First-principles data

Task: estimate the DFT (PBEsol) result for the cadmium mercury sulfide Cd5HgS6 [No. 156] (shear strain of +1.12% between the [0001] and [11-20] directions).
Answer: harmonic mean of the directional hole effective masses 0.269 m_0, energy relative to the unstrained structure 0.140 meV atom⁻¹ and shear stress 0.164 GPa

Task: estimate the DFT (PBE) result for Mg3ZnO4 [R-3m] (-0.5% uniaxial strain along [11-20]).
Answer: minimum optical phonon frequency ω_min at the Γ point (imaginary modes negative) 112.1 cm⁻¹

Task: estimate the DFT-LDA result for the palladium mercury nickel oxide Pd2HgNiO4 [No. 12].
Answer: V/N 12.5 A^3/atom

Q: What does WC give for vacancy-ordered double perovskite Cs2I6Sn?
A: The computed VBM–CBM gap is 0.00 eV.